## (110)-oriented CaPb2Cd5O8 surface (No. 139)
r2SCAN results
surface formation energy: 0.27 J/m2

## SrScO2 (No. 11)
r2SCAN results
largest atom-resolved magnetic moment: 0.12 μ_B
magnetization: 0.01 T
absolute spin polarisation at the Fermi level: 16 %
ferromagnetic stabilization energy relative to the lowest competing magnetic order: 24 meV per magnetic atom

## hexagonal Y(OH)3 (No. 176)
r2SCAN+rVV10 results
formation energy from the elements: -2.15 eV atom⁻¹
measured: formation enthalpy = -1413 kJ/mol (298 K)

## mullite-type Bi2Ga4O9
r2SCANh results
magnetic moment: 0.00 μB/atom

## AuGeNbO5 (No. 8)
r2SCAN results
V/N: 13.7 Å³/atom

## NaCu2O4 (I41/a)
r2SCAN results
computed band gap Eg: 0.00 eV

## AlNb3O6 (P1)
r2SCAN results
magnetic moment: 0.00 μB/atom

## Y3MnO6 (No. 73)
r2SCAN+U results
remark: the magnetic order is undecided
largest atom-resolved magnetic moment: 3.35 μ_B
magnetization: 0.17 T
ferromagnetic stabilization energy relative to the lowest competing magnetic order: 0.0 meV per magnetic atom

## GeSb4Te6S (P-3m1)
rev-vdW-DF2 results
formation energy from the elements: -0.14 eV atom⁻¹

## ZrCo2Ag (No. 143)
r2SCAN results
remark: the magnetic order is undecided
magnetic moment: 0.42 μB/atom

## Tl8PbSnTe6 (No. 87)
r2SCAN+rVV10 results
elastic shear modulus: 18.1 GPa
modulus of elasticity in tension: 46 GPa

## delafossite EuCuO2
r2SCAN results
remark: the magnetic order is undecided
largest atom-resolved magnetic moment: 6.08 μ_B
magnetization: 1.07 T
ferromagnetic stabilization energy relative to the lowest competing magnetic order: 3 meV per magnetic atom